First-principles data

Calculations on SiI2CH2CHCH2_ad → CH2CHCH2_ad + SiI2_ad on NiSi(010) (Ni/Si-term., b < a < c) with rev-vdW-DF2 (remark: further bonds break past the saddle) yield a C-Si bond length in the transition state (breaking bond) of 2.65 Å, a transition-state imaginary-mode wavenumber with immobile slab atoms, sign dropped of 187 1/cm, a Q_ads^TS (Bader, net) of -1.30 e and a ZPE correction to E_a,fwd of -0.08 eV. With rev-vdW-DF2, we obtain for the reaction SiH3CH3* → CH3* + SiH3* on Si-terminated IrSi(011) (axes b < a < c) precovered with 8.9 CH3 per nm² (1.57 nm² cell) (remark: the layer has a lower arrangement that the search missed; the barrier may be too high, as the path starts above the reactants' lowest state; counts from the reactant's rearranged layer; the top may be too high, as its layer is in a higher form than the reactant's; the barrier may be too low, as DFT didn't follow the whole path) a C-Si bond length in the transition state (breaking bond) of 2.65 Å, a transition-state imaginary-mode wavenumber with immobile slab atoms, sign dropped of 330 1/cm, a Q_ads^TS (Bader, net) of -0.32 e and a ZPE correction to E_a,fwd of -0.08 eV. With rev-vdW-DF2, we obtain for adsorbed SiH3CH3 splitting into adsorbed CH3 and adsorbed SiH3 on the Si-terminated (111) facet of NiSi2, precovered with 1.7 PF3 nm⁻² (cell cross-section 1.15 nm^2) a C-Si bond length in the transition state (breaking bond) of 2.28 Å, a transition-state imaginary-mode wavenumber with immobile slab atoms, sign dropped of 274 1/cm, a Q_ads^TS (Bader, net) of -0.18 e and a ZPE correction to E_a,fwd of -0.05 eV.